First-principles data

Within DD-PBE0 on HSE06 geometries, an yttrium substitutional on tin (Y(Sn)) in cassiterite (SnO2) (charge +1, spin 1, about C2v symmetry, nucleus: Sn with 6 O at 2.04 to 2.08 Å, 4.76 Å from the atom with the most spin, mean of 4 alike) (remark: the isotropic part lacks core polarization) is found to have an isotropic ¹¹⁹Sn hyperfine coupling a of 9.34 MHz and an axial ¹¹⁹Sn hyperfine coupling b (A∥ = a + 2b) of -0.51 MHz.
An O atom (bonded to 1 In and 2 Ga; 3.39 Å from the defect) at an O vacancy holding two H (charge 0; as two H on metals; the missing O was bonded to 1 In and 2 Ga; nearest metals Ga at 2.0 Å, Ga at 2.2 Å, In at 2.3 Å, Ga at 2.8 Å and Ga at 3.5 Å) in a-InGaO (In:Ga = 1:2) was studied in HSE06 on r2SCAN geometries (remark: such values missed their lab check; a learned potential made the glass), where its quadrupole coupling C_Q of ¹⁷O equals 5.01 MHz.
the gas-phase dissociative electron attachment e⁻ + CrO2(OEt)2 → CrO2(OEt)⁻ + OEt was studied in B2GP-PLYP-D3(BJ)//ωB97X-D3(BJ) (remark: not checked against measurements; the double hybrid and the other functionals disagree; a structure keeps a stray imaginary mode), where its thermochemical threshold energy at 0 K equals 2.24 eV.
An ordered monolayer of the carboxylic acid C13H23F3O2 (R-COOH → RCOO* + H*, R = 12,12,12-trifluorododecyl, H* on a surface anion) on bare anatase TiO2(101) (2.58 molecules per nm², 1 per cell) was studied in r2SCAN+rVV10 on rev-vdW-DF2 geometries (remark: not checked against measurements), where its reaction energy per molecule (from the uncoated surface and the gas, negative if favourable) equals -2.42 eV.
Within HSE06 on r2SCAN geometries, an O atom (bonded to 3 Ga at 1.83 to 1.98 Å) (the higher in coupling of 2 such) in a-GaZnO (Ga:Zn = 5:1) (defect-free quenched configuration #7) (remark: such values missed their lab check; a learned potential made the glass) is found to have a quadrupole coupling C_Q of ¹⁷O of 5.49 MHz.
gaseous PdMe2 (name: dimethylpalladium) was studied in G0W0@ωB97X-D3(BJ)//ωB97X-D3(BJ) (remark: not checked against measurements), where its binding energy of occupied level 7 (counted from the highest, with levels of like energy grouped) equals 14.1 eV, its binding energy of occupied level 8 (counted from the highest, with levels of like energy grouped) equals 14.4 eV and its binding energy of occupied level 9 (counted from the highest, with levels of like energy grouped) equals 21.6 eV.
Within RPBE on r2SCAN+rVV10 geometries, a short-circuited Mo(110)/Hf0.5Zr0.5O2(001)/Mo(110) capacitor with a polar Pca2_1 film (8 cation layers thick, ordered cation sublattice, bcc Mo matched to the film's in-plane cell, single-domain model with abrupt interfaces, polarization taken relative to cubic fluorite, Pt-substituted first electrode plane at the top interface) (remark: not checked against measurements; an electrode reconstructed; such voltages were far off in lab checks, mostly with the wrong sign) is found to have a built-in voltage (top electron barrier minus bottom, at zero displacement field) of 0.92 V.
A vanadium substitutional on zirconium in monoclinic ZrO2 (P2_1/c) (charge -2, spin 3/2, about C1 symmetry, nucleus: Zr with 7 O at 2.03 to 2.28 Å, 3.14 Å from the atom with the most spin) was studied in r2SCAN on HSE06 geometries (remark: hardly checked against measurements for such a metal; the isotropic part lacks core polarization; in a test radical the isotropic part was over 25% off the all-electron value), where its axial ⁹¹Zr hyperfine coupling b (A∥ = a + 2b) equals -0.17 MHz.
Within HSE06, self-trapped holes (a peroxide at charge +2) in amorphous Ga-Zn oxide (Ga:Zn = 1:5) (spread over atoms within a few Å of an O site at the VBM, d(O–Zn) originally 1.90, 1.98, 1.98, 2.01 Å, EF at the CBM, perfect film as reference) (remark: a learned potential made the glass; not checked against measurements, and a related check on crystals missed; a single hole may be bound too weakly; one site in one model; includes a lasting rearrangement of the glass) is found to have a formation energy (charge +1) of 2.23 eV.
the gas-phase addition WO2Cl2 + HCOOH → WO(HCOO)(OH)Cl2 was studied in PBE0-D3(BJ)//ωB97X-D3(BJ) (remark: not checked against measurements), where its reaction enthalpy at 298 K equals -43.7 kJ/mol.
A surface Rh atom (bonded to H and 9 Rh, and to N of the adsorbate; 0.2 Å above the adsorbate-free surface's top heavy atom) beside the adsorbed product of the step NH3 → NH2* + H* (NH3 dissociates at a bond to H) on pristine Rh(111) (surface coverage 1.01 nm⁻²) was studied in PBEsol ΔSCF on r2SCAN+rVV10 geometries (remark: the product may have lower forms), where its core-level Rh 3d5/2 binding energy (from the Fermi level, calibrated to one measured line) equals 307.17 eV and its core-level Rh 3d5/2 binding-energy shift (relative to the substrate's own line) equals -0.05 eV.
The reaction Si-O + H2 → Si-H + H-O of one molecule with one Si-O bond in a-SiO2 with a low mass density (post-reaction structure for one scissile bond (1.62 Å, chosen for a low TS), attacked Si center bound to 4 O, leaving-group O to 2 Si at 129° to the scissile bond) was studied in r2SCAN+rVV10 (remark: the glass is a bond-switching model), where its distance from the attacked Si to the leaving O equals 2.21 Å, its distance from the attacked Si to the molecule's attacking H equals 1.46 Å, its distance from the molecule's attacking H to the transferred H equals 2.42 Å and its distance from the leaving O to the transferred H equals 0.97 Å.
A C atom (in CH3; bonded to 3 H, and to Pt of the surface; one of 2 alike) of reacted AlMe3 (split into CH3Al (on Pt) and 2 × CH3 (on Pt)) on pristine Pt(111) (surface coverage 0.94 nm⁻²) was studied in RPBE ΔSCF on r2SCAN+rVV10 geometries (remark: not checked against measurements; other products may be lower), where its core-level C 1s binding-energy shift (relative to C bonded to 3 H and Al in gaseous AlMe3, after adding the adsorbate-free surface's work function) equals -0.87 eV.
Within PBEsol, polar orthorhombic (Pca21) HfO2 with Al on 9.38% of the cation sites and V on 9.38% of the cation sites (stress-free, one quasi-random Hf26Al3V3O64 cell) (remark: not checked against measurements) is found to have a Hill bulk modulus of 159 GPa and a Hill shear modulus of 71 GPa.
The ligand transfer F* + SiCl4 → Cl* + SiFCl3, which hands Cl to a top Hf atom (originally bonded to 6 F; already with 1 Cl in place of as many F) on (100) surface of HfF4 (1.52 nm² supercell) was studied in r2SCAN+rVV10 (remark: this method missed its lab check on barriers), where its activation barrier (from the adsorbed state) equals 0.86 eV, its transition-state energy (relative to the separated reactants) equals 0.28 eV, its reverse barrier (from the adsorbed products) equals 0.80 eV and its overall barrier (largest rise from any state to a later one, desorption included) equals 0.86 eV.
An O atom (neighbours Ga at 1.97 Å (which has 5 O), Ga at 2.05 Å (6 O), In at 2.33 Å (6 O), In at 2.33 Å (6 O)) in a-InGaO (In:Ga = 3:1) (defect-free quenched configuration #6) was studied in r2SCAN ΔSCF (remark: not checked against measurements; a learned potential made the glass), where its core-level O 1s binding-energy shift (relative to its element's mean in the defect-free film) equals -0.43 eV.